Ir(111), with a quarter layer of O in fcc hollows (2×2), gain peak (mostly the bend of CH bonded to two C, Ir and Pt) in the infrared difference spectrum (after less before, reacting groups only, field normal to the surface, 20 cm-1 line width) of the step Pt(MeCp)Me3 → C9H15Pt* + H* (Pt(MeCp)Me3 dissociates at a C-H bond of the ring's methyl), 1.0 nm² cell by r²SCAN+rVV10 (remark: not checked against measurements; the product may have lower forms) → IR intensity gained per cell (single-line equivalent at equal height) 1.4 km/mol
OH-terminated α-cristobalite SiO2(101) with 4.9 single Si-OH groups per nm², gain peak (mostly the antisymmetric C-H stretch of CH2 bonded to two C; the higher in wavenumber of 2 such) in the infrared difference spectrum (after less before, reacting groups only, field normal to the surface, 20 cm-1 line width) of the step O-H* + Ir(MeCp)(chd) → O-Ir(chd)* + MeCpH (chd = 1,3-cyclohexadiene), 1.6 nm² cell by r²SCAN+rVV10 (remark: not checked against measurements; the product may have lower forms) → IR intensity gained per cell (single-line equivalent at equal height) 2.8 km/mol
Si(110) covered with hydrogen except at the reacting site, gain peak (mostly the Si-H stretch of SiH bonded to three Si) in the infrared difference spectrum (after less before, reacting groups only, field normal to the surface, 20 cm-1 line width) of the step SiH2Cl2(g) → SiHCl2* + H* (at two bonded surface atoms (bare Ge and bare Ge)), 1.3 nm² cell by r²SCAN+rVV10 (remark: not checked against measurements; the product may have lower forms) → IR intensity gained per cell (single-line equivalent at equal height) 10 km/mol
clean Ru(0001) surface, gain peak (mostly the bend of CH bonded to two C and O) in the infrared difference spectrum (after less before, reacting groups only, field normal to the surface, 20 cm-1 line width) of the step AlMe2(OiPr) → AlMe(OiPr)* + Me*, 1.0 nm² cell by r²SCAN+rVV10 (remark: not checked against measurements; the product may have lower forms) → IR intensity gained per cell (single-line equivalent at equal height) 3.3 km/mol